Formula, Symmetry, System, Functional, Remark, Result
cubic ruthenium monosilicide, Pm-3m, "interstitial boron (B(i)) diffusion, in 1 bar B2H6 + 1 bar H2, dilute limit assumed, compound phases excluded", PBEsol + harmonic transition-state theory on rescaled r2SCAN geometries and vibrations, not checked against measurements, base-10 logarithm of the permeability in atoms per meter per second at 100 °C -28.4; base-10 logarithm of the permeability in atoms per meter per second at 400 °C -3.3; base-10 logarithm of the permeability in atoms per meter per second at 800 °C 8.5
cubic cobalt aluminide, Pm-3m, "interstitial sulfur (S(i)) diffusion, S2 pressure of 1 bar, dilute limit assumed, compound phases excluded", RPBE + harmonic transition-state theory on rescaled r2SCAN geometries and vibrations, "not checked against measurements; run without spin, though r2SCAN would give the crystal moments; the small cell strains the interstitial, raising its energy; the small cell strains the saddle, raising its energy", base-10 logarithm of the permeability in atoms per meter per second at 100 °C -53.3; base-10 logarithm of the permeability in atoms per meter per second at 400 °C -21.8; base-10 logarithm of the permeability in atoms per meter per second at 800 °C -7.1
cubic molybdenum, Im-3m, "interstitial boron (B(i)) diffusion, in 1 bar B2H6 + 1 bar H2, dilute limit assumed, compound phases excluded", PBEsol + harmonic transition-state theory on rescaled r2SCAN geometries and vibrations, "the same calculation in r2SCAN missed its lab check on diffusivities; beyond the dilute limit, so only a formal value", base-10 logarithm of the permeability in atoms per meter per second at 800 °C 14.8
cubic AlSc, Pm-3m, "interstitial fluorine (F(i)) diffusion, in 1 bar HF + 1 bar H2, dilute limit assumed, compound phases excluded", r2SCAN + harmonic transition-state theory, not checked against measurements, base-10 logarithm of the permeability in atoms per meter per second at 800 °C 14.8
hexagonal ruthenium metal, P63/mmc, "interstitial phosphorus (P(i)) diffusion, along the fastest direction [001], p(P2) = 1 bar, assuming a dilute solution and no compound formation", r2SCAN + harmonic transition-state theory, "not checked against measurements; the small cell strains the interstitial, raising its energy; the small cell strains the saddle, raising its energy", base-10 logarithm of the permeability in atoms per meter per second at 100 °C -28.3; base-10 logarithm of the permeability in atoms per meter per second at 400 °C -8.0; base-10 logarithm of the permeability in atoms per meter per second at 800 °C 1.5
tetragonal niobium trialuminide, I4/mmm, "interstitial hydrogen (H(i)) diffusion, tunnelling ignored, direction of most rapid transport, along the (001) planes, exposed to 1 bar of H2 gas, dilute limit assumed, formation of compounds disregarded", RPBE + harmonic transition-state theory on rescaled r2SCAN geometries and vibrations, not checked against measurements, base-10 logarithm of the permeability in atoms per meter per second at 100 °C 3.6; base-10 logarithm of the permeability in atoms per meter per second at 400 °C 10.6; base-10 logarithm of the permeability in atoms per meter per second at 800 °C 13.9
RhAl, Pm-3m, "Cl migration by the interstitial mechanism, under 1 bar each of HCl and H2, as if the solution stayed dilute and no compound formed", RPBE + harmonic transition-state theory on rescaled r2SCAN geometries and vibrations, "not checked against measurements; the small cell strains the interstitial, raising its energy; the small cell strains the saddle, raising its energy", base-10 logarithm of the permeability in atoms per meter per second at 100 °C -92.3; base-10 logarithm of the permeability in atoms per meter per second at 400 °C -43.4; base-10 logarithm of the permeability in atoms per meter per second at 800 °C -20.7
cubic tungsten, Im-3m, "interstitial nitrogen (N(i)) diffusion, in 1 bar NH3 + 1 bar H2, dilute limit assumed, compound phases excluded", r2SCAN + harmonic transition-state theory, this method missed its lab check on diffusivities, base-10 logarithm of the permeability in atoms per meter per second at 100 °C -17.1; base-10 logarithm of the permeability in atoms per meter per second at 400 °C 1.1; base-10 logarithm of the permeability in atoms per meter per second at 800 °C 9.7